First-principles data

DFT (PBEsol) gives Na2PbSe2 (sodium lead selenide) (P-3m1) a calculated min. direct gap of 1.551 eV.